Calculated properties

Crystal & Symmetry & System & Method & Remark & Result & experiment \\
\hline
Li2TaNbS6 & R3 & -2% biaxial strain in the (0001) plane & HSE06@PBE & - & calculated smallest direct gap 1.749 eV & - \\
YBCO (YBa2Cu3O7) & - & +3% uniaxial strain along [100] & PBEsol & - & calculated band gap 0.0 eV & - \\
alpha-silicon nitride & - & -1.5% equibiaxial strain in (10$\bar{1}$0), other strain components zero & SevenNet-0 (machine-learned potential) & - & energy relative to the unstrained cell 8.254 meV/atom; mean in-plane stress, positive in tension -8.491 GPa & - \\
Pd5ZnSe & P4/mmm & - & PBEsol & - & formation energy -0.3 eV per atom & - \\
trigonal GaAl$_{2}$N$_{3}$ & No. 156 & (10$\bar{1}$0) plane strained biaxially by -0.75% & GLLB-SC & doubtful & hole mass (harmonic mean over directions) 0.640 m_e & - \\
CuFeI4 & Cm & -4.5% biaxial strain in the (001) plane, other dimensions held & LDA & - & net magnetic moment 0.6 μB per atom & - \\
perovskite magnesium metagermanate & - & under uniaxial strain of +3% in the [001] direction & PBEsol & - & lattice constant a 5.108 Å; lattice constant b 7.203 Å; lattice constant c 5.112 Å; density 5.118 g/cm³; mean distance to the nearest neighbour 1.930 Å; shortest distance from Ge to its first shell of neighbours 1.891 Å & unstrained MgGeO3 (ilmenite, R-3): density = 4.97 g/cm³ \\
HgZnTe2 & P3m1 & - & PBEsol+D3(BJ) & doubtful: it includes the strain energy of another functional's geometry & formation energy -0.1 eV per atom & - \\